Computed values

formula	space group	case	method	result
Nd(HCO₂)₃	R3m	(11-20)-oriented surface, O termination above H, C and O	r2SCAN meta-GGA	outward displacement of the outermost O atoms relative to the slab centre -0.83 angstrom
BaGa₂O₃S	Imm2	(010)-oriented surface, Ba₂S₂ termination above 2 O and, on the other side, 2 O termination above 2 Ga	r2SCAN meta-GGA	surface energy averaged over both terminations 0.72 J/m^2; energy of occupied surface states above the valence band maximum 0.70 eV; mean tensile surface stress τ (in-plane average) 0.2 N/m
Rb₃PdH₅	P4/mbm	point defect V_Pd	r²SCAN with HSE06 band edges	number of unpaired electrons per defect of charge +2 0.00; number of unpaired electrons per defect of charge +1 1; number of unpaired electrons per defect of charge 0 0.00; number of unpaired electrons per defect of charge -2 0.00
Ta₃Ni₂Si	Fd-3m	(100)-oriented surface, half a plane of Si termination above 2 Ni	r2SCAN meta-GGA	outward displacement of the outermost Si atoms relative to the slab centre -0.20 angstrom